Calculated properties

At the r2SCAN+rVV10 level, the reaction Al(acac)* + Hacac(g) → Al(acac)2* + H* (on O) at a top Al atom (originally bonded to 3 O) on bare amorphous Al2O3 (1.11 nm² cell) (remark: not checked against measurements; a state may be metastable; one patch of a glass that a learned potential made) shows a reaction energy of the ligand's uptake of -2.10 eV.
At the r2SCAN+rVV10 level, the reaction Al* + F* + H(Me2amd)(g) → Al(Me2amd)* + HF(g) (Me2amd = N,N'-dimethylacetamidinate) at a top Al atom (originally bonded to 5 F) on alpha-AlF3(11-20) (1.39 nm² cell) (remark: not checked against measurements) shows a reaction energy of the ligand's uptake of -0.91 eV.
At the HSE06-D3(BJ)//r2SCAN+rVV10 level, the reaction Hf(NMe2)3* + F* + Ga(NMe2)3(g) → Hf(NMe2)4* + GaF(NMe2)2(g) at a top Hf atom (originally bonded to 5 F and 1 O) on amorphous HfO2 (6.7 F nm⁻²) (1.19 nm² cell) (remark: not checked against measurements; a state may be metastable; one patch of a glass that a learned potential made; the surface is metastable, as it has a lower form) shows a reaction energy of the ligand's uptake of 1.56 eV.
At the HSE06-D3(BJ)//r2SCAN+rVV10 level, the reaction HfI* + F* + HI(g) → HfI2* + HF(g) at a top Hf atom (originally bonded to 6 F) on (100)-oriented HfF4 surface (1.52 nm² cell) (remark: not checked against measurements; a state may be metastable) shows a reaction energy of the ligand's uptake of 0.30 eV.